Computed values

Crystal & Space group & Case & Functional & Remark & Electromigration wind-force coefficient K, Z*_wind × ρ, with j parallel to the jump vector (negative = force in the direction of electron flow) [micro-ohm cm] \\
\hline
Si2Ti & Fddd & jump of one host Si atom into a neighboring Si vacancy, 2.52 Å jump with fractional vector 0.25, 0.07, 0.25, with a the shortest axis and c the longest & RPBE + a wind-force scattering model & the same calculation in r2SCAN missed its lab check; its sign is often wrong in transition metals & -43 \\
W & Im-3m & jump of one solute Sb atom into a neighboring W vacancy, 2.74 Å jump with fractional vector 0.5, 0.5, 0.5 & r²SCAN + a wind-force scattering model & this method missed its lab check; its sign is often wrong in transition metals & 60 \\
AlHf & Cmcm & jump of one host Hf atom into a neighboring Hf vacancy, 3.28 Å jump with fractional vector 0.5, 0.17, 0.5 & RPBE + a wind-force scattering model & the same calculation in r2SCAN missed its lab check; its sign is often wrong in transition metals & 64 \\
Ag & Fm-3m & jump of one solute Hf atom into a neighboring Ag vacancy, 2.9 Å jump with fractional vector 0, 0.5, 0.5 & RPBE + a wind-force scattering model & the same calculation in r2SCAN missed its lab check & -513 \\
Ru & P6_3/mmc & jump of one solute Ta atom into a neighboring Ru vacancy, 2.7 Å jump with fractional vector 1, 1, 0 & r²SCAN + a wind-force scattering model & this method missed its lab check; its sign is often wrong in transition metals & 104 \\
Si3Ti5 & P6_3/mcm & jump of one host Ti atom into a neighboring Ti vacancy, 2.56 Å jump with fractional vector 0, 0, 0.5, from the 4d Ti site to an equivalent one & PBEsol + a wind-force scattering model & the same calculation in r2SCAN missed its lab check; may be far off, as the crystal has few carriers; not relaxed in its magnetic state; its sign is often wrong in transition metals & -440 \\
AlSc & Pm-3m & jump of one host Al atom into a neighboring Al vacancy, 3.37 Å jump with fractional vector 1, 0, 0 & PBEsol + a wind-force scattering model & the same calculation in r2SCAN missed its lab check; the scattering model may not suit this case; may depend on the cell's size; the crystal distorts easily, so it may depend on the cell; its sign is often wrong in transition metals & 148 \\
Au & Fm-3m & jump of one solute Ta atom into a neighboring Au vacancy, 2.92 Å jump with fractional vector 0, 0.5, 0.5 & LAK + a wind-force scattering model & the same calculation in r2SCAN missed its lab check; may depend on the cell's size & -842 \\
PdSi & Pnma & jump of one host Pd atom into a neighboring Pd vacancy, 2.88 Å jump with fractional vector -0.5, 0, 0.12 & LAK + a wind-force scattering model & the same calculation in r2SCAN missed its lab check; its sign is often wrong in transition metals & -132 \\
Al & Fm-3m & jump of one solute Co atom into a neighboring Al vacancy, 2.83 Å jump with fractional vector 0, 0.5, 0.5 & PBEsol + a wind-force scattering model & the same calculation in r2SCAN missed its lab check; the functionals differ widely & -663 \\
HfSi2 & Cmcm & jump of one host Si atom into a neighboring Si vacancy, 2.58 Å jump with fractional vector -0.5, 0, -0.5, from the 4c Si site whose nearest neighbor is Si at 2.58 Å to an equivalent one & PBEsol + a wind-force scattering model & the same calculation in r2SCAN missed its lab check; its sign is often wrong in transition metals & -141 \\
AlPt & P2_13 & jump of one host Pt atom into a neighboring Pt vacancy, 3.02 Å jump with fractional vector 0.19, -0.31, 0.5 & LAK + a wind-force scattering model & the same calculation in r2SCAN missed its lab check; its sign is often wrong in transition metals & -457 \\
Rh2Si & Pnma & jump of one host Si atom into a neighboring Si vacancy, 3.5 Å jump with fractional vector 0.45, -0.5, 0.21 & LAK + a wind-force scattering model & the same calculation in r2SCAN missed its lab check; its sign is often wrong in transition metals & 94 \\
SiZr2 & I4/mcm & jump of one host Zr atom into a neighboring Zr vacancy, 2.96 Å jump with fractional vector -0.32, -0.32, 0 & r²SCAN + a wind-force scattering model & this method missed its lab check; rough, as the atom's moment jumps along the path; not relaxed in its magnetic state; its sign is often wrong in transition metals & 271 \\
Nb & Im-3m & jump of one solute Re atom into a neighboring Nb vacancy, 2.86 Å jump with fractional vector 0.5, 0.5, 0.5 & r²SCAN + a wind-force scattering model & this method missed its lab check; its sign is often wrong in transition metals & 105 \\
Mo3Si & Pm-3n & jump of one host Si atom into a neighboring Si vacancy, 4.23 Å jump with fractional vector 0.5, 0.5, 0.5 & RPBE + a wind-force scattering model & the same calculation in r2SCAN missed its lab check; the scattering model may not suit this case; its sign is often wrong in transition metals & 108 \\
Ni5Al3 & Cmmm & jump of one host Al atom into a neighboring Al vacancy, 3.28 Å jump with fractional vector 0, -0.44, 0, from the 4j Al site to an equivalent one, with the a axis shorter than b & r²SCAN + a wind-force scattering model & this method missed its lab check; its sign is often wrong in transition metals & 113 \\
WSi2 & I4/mmm & jump of one host Si atom into a neighboring Si vacancy, 2.58 Å jump with fractional vector 0, 0, 0.33 & r²SCAN + a wind-force scattering model & this method missed its lab check; the scattering model may not suit this case; its sign is often wrong in transition metals & 51 \\
Al3Zr & I4/mmm & jump of one host Al atom into a neighboring Al vacancy, 2.95 Å jump with fractional vector 0, -0.5, -0.13, from the 4c Al site to the 4e Al site, D023 structure & RPBE + a wind-force scattering model & the same calculation in r2SCAN missed its lab check; the scattering model may not suit this case; its sign is often wrong in transition metals & -71 \\
Al2Cu & I4/mcm & jump of one host Al atom into a neighboring Al vacancy, 2.7 Å jump with fractional vector -0.32, -0.32, 0 & LAK + a wind-force scattering model & the same calculation in r2SCAN missed its lab check & -61 \\
Mo & Im-3m & jump of one solute Ga atom into a neighboring Mo vacancy, 2.73 Å jump with fractional vector 0.5, 0.5, 0.5 & LAK + a wind-force scattering model & the same calculation in r2SCAN missed its lab check; its sign is often wrong in transition metals & 41 \\
AlZr & Cmcm & jump of one host Zr atom into a neighboring Zr vacancy, 4.27 Å jump with fractional vector 0, 0, 1 & r²SCAN + a wind-force scattering model & this method missed its lab check; may depend on the cell's size; its sign is often wrong in transition metals & -372 \\
CaSi2 & R-3m & jump of one host Si atom into a neighboring Si vacancy, 2.43 Å jump with fractional vector -0.33, 0.33, -0.03, from the 6c Si site whose nearest neighbor is Si at 2.43 Å to an equivalent one & PBEsol + a wind-force scattering model & the same calculation in r2SCAN missed its lab check; the scattering model may not suit this case; may be far off, as the crystal has few carriers & -251 \\
Rh & Fm-3m & jump of one solute Cr atom into a neighboring Rh vacancy, 2.69 Å jump with fractional vector 0, 0.5, 0.5 & r²SCAN + a wind-force scattering model & this method missed its lab check; the calculated sign isn't robust; its sign is often wrong in transition metals & 11 \\